DFT results

Crystal & Space group & Case & Functional & Remark & Result \\
\hline
CrFrSe2 & No. 160 & - & rMGGAC & - & largest spin moment on one atom 3.231 μB \\
Au2GeSb & No. 59 & (001)-oriented surface, 14.8 Å film & rev-vdW-DF2 & - & work function 4.67 eV \\
Ni4Pd & No. 139 & - & GGA-PBEsol & - & transverse speed of sound in a polycrystal 3.065 km/s; elastic Debye temperature 454.9 K \\
NiSi & No. 59 & (010)-oriented surface, 9.8 Å film & PET-OMat-S (machine-learned potential) & - & surface energy 1.65 J/m² \\
La3Y2 & R-3m & (0001) surface, 14.6 Å film & r²SCAN & - & density of states within about 0.2 eV of the Fermi level 1.229 states/eV per atom \\
ZrSe2 & Pca21 & - & WC & - & volume 22.6 Å³ per atom \\
Sr2MgS3 & P-3m1 & neutral Sr vacancy, 24-atom cell, from the pure elements & r²SCAN & - & formation energy 7.78 eV \\
VTi2Ge2 & No. 127 & (100)-oriented surface, 9.8 Å film & r²SCAN & - & mean distance to the nearest neighbour 2.561 Å; distance between the film's outermost nuclei 8.731 Å; shortest distance between two atoms 2.512 Å \\
LaBaSi2 & No. 11 & Lu_Ba, 1 in 8 & r²SCAN & - & lattice constant a 4.611 Å; lattice constant b 6.758 Å; lattice constant c 7.704 Å; mean distance from the doped site to its 6 nearest neighbours 3.224 Å; change in volume per atom -2.108 % \\
Nb2TaTiN4 & No. 99 & (110)-oriented surface, 4.3 Å film & r²SCAN & - & density of states within about 0.2 eV of the Fermi level 0.596 states/eV per atom \\
W3Ta13 & No. 38 & V_Ta^{0} (site 3 of 7), 32-atom cell & HSE06 & - & density of states within about 0.4 eV of the Fermi level 0.869 states/eV per atom \\
PbTl2I4 & No. 12 & - & r²SCAN & doubtful: it includes the strain energy of another functional's geometry & formation energy -0.86 eV per atom \\
SnSr2O4 & No. 138 & Cr_Sn, 1 in 4 & PBEsol+U & - & calculated gap between filled and empty levels 0.901 eV \\
Zr2Sn3S5Se5 & Cm & - & rVV10 & - & volume 25.3 Å³ per atom \\
InPd3 & No. 221 & Cr_In, 1 in 8 & GGA-PBEsol & - & lattice constant a 3.953 Å; mean distance from the doped site to its 12 nearest neighbours 2.741 Å; change in volume per atom -1.236 % \\
BaPtZn & P63/mmc & (11-20) surface, 4.4 Å film & optB88-vdW & doubtful: it includes the strain energy of another functional's geometry & surface energy 1.04 J/m² \\
Ga5Pd & No. 140 & Au_Pd, 1 in 4 & r²SCAN+rVV10 & doubtful & density of states within about 0.4 eV of the Fermi level 0.210 states/eV per atom \\
NbIr8 & I4/mmm & neutral Ir vacancy (next to 10 Ir and 2 Nb), 27-atom cell & r²SCAN & - & density of states within about 0.4 eV of the Fermi level 0.924 states/eV per atom \\
PdIrLa2 & No. 38 & - & GGA-PBEsol & - & density of states within about 0.2 eV of the Fermi level 0.556 states/eV per atom; mean Fermi velocity 5.234 10⁵ m/s \\
GaIn5Y6 & No. 12 & Y_In^{0} (site 2 of 3), 36-atom cell, from the pure elements & GGA-PBEsol & - & formation energy 1.08 eV \\
ordered HfS1.5Se0.5 & No. 6 & free-standing 2D crystal, 1 layer & optB88-vdW & - & hole mass (harmonic mean over directions) 0.234 m_e \\
HgCd5S3Te3 & No. 8 & - & LDA & doubtful: it includes the strain energy of another functional's geometry & formation energy -0.39 eV per atom \\
IrCuCl6 & No. 12 & V_Ir^{0}, 32-atom cell, from the pure elements & rVV10 & - & formation energy 3.70 eV \\
PdLa3 & No. 62 & (100)-oriented surface, 10.8 Å film & GGA-PBEsol & - & work function 3.04 eV \\
Al2GaMn & No. 139 & (100)-oriented surface, 3.7 Å film & GGA-PBEsol & - & work function 3.99 eV \\
ordered Mg2Sn0.5Ge0.5O4 & No. 216 & - & PBEsol+D3(BJ) & - & hole mass (harmonic mean over directions) 0.820 m_e \\
ordered AlP0.4Sb0.6 & No. 44 & P_Sb^{0} (site 1 of 2), 30-atom cell, from the pure elements & HSE06 & doubtful: it includes the strain energy of another functional's geometry & formation energy -0.71 eV \\
CuNi4Pt5 & No. 123 & (110)-oriented surface, 7.6 Å film & HSE06 & - & calculated band gap 0.00 eV \\
Co8N & No. 225 & (111)-oriented surface, 8.2 Å film & PBEsol+DMFT & - & largest lasting moment of a d shell in the paramagnet 1.514 μB; largest instantaneous moment of a d shell 1.853 μB; mass enhancement of the quasiparticles 2.739 \\
Nb2Te3 & No. 12 & - & HSE12 & - & density of states within about 0.2 eV of the Fermi level 0.314 states/eV per atom \\
Zr4AlAs & P4/mcc & neutral Zr vacancy, 24-atom cell & AM05 & - & density of states within about 0.4 eV of the Fermi level 0.881 states/eV per atom \\
MgHfPtPd & F-43m & neutral Hf-on-Pt antisite, 32-atom cell, from the pure elements & SevenNet-0 (machine-learned potential) & - & formation energy 2.89 eV \\